Calculated properties

Task: estimate the MVS result for B₅N₃PAs (Imm2) (remark: doubtful).
Answer: harmonic mean of the directional hole effective masses 0.269 m_0

Q: What does GAM give for CdHg₃S₄ (R3m) (uniaxial [11-20] strain of +2.4%)?
A: The energy relative to the unstrained structure is 1.946 meV per atom and the uniaxial stress σ (positive in tension) is 1.029 GPa.

Task: estimate the HSE06 result for BaHfAs₂O₈ (P-3m1) (lattice parameters set to BaHfP₂O₈ values) (remark: doubtful).
Answer: harmonic mean of the directional hole effective masses 1.808 m_0

Task: estimate the optB88-vdW+SOC result for TiCrAl₆ (P4/mmm).
Answer: average DOS within approximately ±0.2 eV of the Fermi level 0.510 states/eV per atom, highest spin magnetic moment among all atomic sites 1.641 μ_B and largest absolute orbital contribution to an atom's magnetic moment 0.009 μ_B

Q: What does MACE-MPA-0 (machine-learned potential) give for SrCr₇O₁₂ (Im-3)?
A: The longitudinal sound speed in the polycrystalline material is 7.173 km s⁻¹, the transverse wave speed cT in a polycrystalline solid is 3.483 km s⁻¹ and the elastic Debye temperature θD is 532.2 K.

Task: estimate the PBEsol result for Zr2Ag2Mg3Sn (Fmmm).
Answer: elastic Debye temperature θD 297.1 K

Task: estimate the rMS-RPBEl result for ZnMn2TiO6 (R3) (-1.5% biaxial strain in the (0001) plane).
Answer: total magnetic moment per atom 0.20 μB/atom

Q: What does rSCAN give for MgC₂ (P4₂/mnm) (under biaxial strain of +3% in the (100) plane)?
A: The computed band gap is 3.08 eV.

Task: estimate the PBEsol result for V₄CrCo₃ (P4/mmm).
Answer: calculated density 7.690 g/cc, ⟨dNN⟩ 2.468 Å, unit-cell edge length a 2.866 Å, unit cell dimension c 11.37 Å and mean first-shell distance ⟨R⟩ for the Co site 2.607 Å

Task: estimate the MACE-MPA-0 (machine-learned potential) result for Sr2UCu2S5 (C2/m) (+2% uniaxial strain along [001]).
Answer: energy relative to the unstrained structure 1.645 meV per atom and uniaxial stress σ (positive in tension) 1.164 GPa

Q: What does r²SCAN+D3(BJ) give for C14H16N2O6 (P-1) (at 4 GPa) (remark: doubtful)?
A: The harmonic mean of the directional hole effective masses is 2.446 m_0.

Task: estimate the PET-OMat-S (machine-learned potential) result for Ta3Nb3W4Mo4 (Cmmm).
Answer: volume per atom 16.9 Å3/atom